monoclinic HfO2 (P2_1/c, monoclinic), Zr_{Hf}-S_{O}, ground-state configuration in each charge state by HSE06 (remark: not checked against measurements) → lowest principal value of the elastic dipole (positive if it expands the crystal) (charge +2, Fermi level at the valence band top) 5.7 eV, middle principal value of the elastic dipole (positive if it expands the crystal) (charge +2, Fermi level at the valence band top) 12.1 eV, highest principal value of the elastic dipole (positive if it expands the crystal) (charge +2, Fermi level at the valence band top) 18.9 eV